## ZrSnSSe3 [Cm]
r²SCAN+D3(BJ) results
lattice constant a: 13.93 Å
lattice constant b: 3.761 Å
lattice constant c: 6.594 Å
density: 5.198 g/cm³
mean distance to the nearest neighbour: 2.619 Å
β of the conventional cell: 117.6 °

## TiMoSi₂C₄ [#156]
PET-OMat-S (machine-learned potential) results
energy of formation: 0.01 eV/atom

## In₂Al₃AsP₄ [#160]
optB88-vdW results
energy of formation: -0.49 eV/atom

## Cu₂HgSnSe₂S₂ [#42], biaxial ε_∥ = -1.6%, (001) plane
SevenNet-0 (machine-learned potential) results
volume: 23.4 Å³/atom

## ZnCu₂Al₃ [#123]
r²SCAN results
density: 5.429 g/cm³
mean distance to the nearest neighbour: 2.619 Å
lattice constant a: 3.252 Å
lattice constant c: 7.907 Å
mean distance from the Zn site to its 10 nearest neighbours: 2.660 Å

## Ge₃As₂Sb [#12], (001) in-plane biaxial strain of +3%, no out-of-plane cell relaxation
PBEsol+D3 results
remark: doubtful: it relaxed to a cell whose proportions differ from the given one's by over 8%
energy relative to the unstrained cell: 18.31 meV/atom
mean in-plane stress, positive in tension: 3.640 GPa

## Ni₅Cu₇ [#156]
PBEsol results
volume: 10.9 Å³/atom

## MnRe₂O₈ [#164], biaxial ε_∥ = +0.5%, (0001) plane
PBEsol+DMFT results
remark: not the ground state
largest lasting moment of a d shell in the paramagnet: 4.753 μB
largest instantaneous moment of a d shell: 4.780 μB

## Fe7TlN2 [P4/mmm]
HSE06 results
net moment: 1.95 μB/atom

## NaBeAs [#129]
TASK results
mean electron mass: 0.41 m_e

## Hf2NiSi2 [C2/m], -1.2% biaxial strain in the (001) plane
HSE06 results
volume: 15.3 Å³/atom

## C14H10 [P21]
HSE06+BSE results
binding energy of the lowest direct exciton: 1.215 eV